Calculated properties

binary-encounter-Bethe (BEB) theory on Hartree-Fock orbitals with an ωB97M-V threshold run on gaseous Ga(tBu)2, name: bis(tert-butyl)gallium (remark: not checked against measurements) finished: 8 eV total electron ionisation (EI) cross-section = 0.357 Å², 10 eV total electron ionisation (EI) cross-section = 0.968 Å², 12 eV total electron ionisation (EI) cross-section = 1.65 Å², 15 eV total electron ionisation (EI) cross-section = 3.67 Å², 20 eV total electron ionisation (EI) cross-section = 9.02 Å², 30 eV total electron ionisation (EI) cross-section = 17.0 Å²